Simulation summary

Ag<sub>5</sub>Pt [P-62m] by EAM (force field) -> elastic constant C<sub>44</sub> 28.68 GPa, Poisson's ratio from the Hill-averaged bulk and shear moduli 0.356, longitudinal sound velocity v<sub>l</sub> (polycrystalline) 3.726 km/s, aggregate shear-wave velocity V<sub>S</sub> 1.761 km/s, Debye temperature derived from elastic moduli 232.5 K
Mg<sub>2</sub>SrZn<sub>2</sub> [I4/mmm] by r2SCAN meta-GGA -> cell length a 4.458 Å, length of lattice vector c 12.08 Å, ρ 3.692 g/cc, mean nearest-neighbour distance 2.827 Å
BeCdS<sub>3</sub>Zn [Cm] by r2SCAN meta-GGA -> static dielectric constant ε<sub>0</sub> 8.7
SrGeF6 [R-3m] by r2SCAN meta-GGA (remark: without LO-TO splitting) -> ω<sub>max</sub>(Γ) 642 1/cm
HfMo5 [P4/mmm] by HISS+SOC -> mean atomic volume 16.2 Å^3/atom
tetragonal perovskite KNbO<sub>3</sub> by DFT-LDA -> direction-averaged optical dielectric constant 5.634, directionally averaged long-wavelength refractive index 2.374, linear birefringence (e-ray index minus o-ray index) -0.266; vs lab value: KNbO3 (Amm2): electronic permittivity = 4.69, refractive index = 2.3; KNbO3 (orthorhombic, Amm2): size of the birefringence = 0.1323 (single crystal, at 1064 nm)
PS<sub>3</sub>Zn [R-3] by vdW-DF2 -> enthalpy of formation -0.49 eV per atom
K<sub>2</sub>LiNaSSe [Pmm2], (100) biaxial strain, ε = +0.5% by r²SCAN+D3(BJ) -> static dielectric constant ε<sub>0</sub> 9.0
As<sub>4</sub>Ga<sub>2</sub>SiZn [I-42m], (100) biaxial strain, ε = +2% by r2SCAN meta-GGA -> lowest zone-center optical phonon frequency (negative if imaginary) 82.87 1/cm
InN<sub>4</sub>Sc<sub>2</sub>Y [Cmmm], (001) biaxial strain, ε = -0.5% by PET-OMAD-S (machine-learned potential) -> mean atomic volume 12.2 Å^3/atom
Nb<sub>2</sub>Pd<sub>3</sub> [Immm], -3% axial strain in the [010] direction by MACE-MPA-0 (machine-learned potential) -> mean atomic volume 16.0 Å^3/atom
F<sub>6</sub>MnTi [Fm-3m], -2% axial strain in the [111] direction by HSE06 hybrid DFT -> cell length a 7.945 Å, ρ 2.873 g/cc, mean nearest-neighbour distance 1.894 Å, shortest Ti–neighbor distance in the first coordination shell 1.864 Å, maximum distance from Ti to its first-shell neighbors 1.864 Å, average strain perpendicular to the loading direction 0.823 %; vs lab value: unstrained F6MnTi (VF3 type, R-3c): density = 3.09 g/cm³ (powder, X-ray density)